Computed values

trigonal Lu₂InN₃ [P-3m1, trigonal]
functional: DFT (PBEsol)
long-wavelength refractive index (mean over directions): 3.070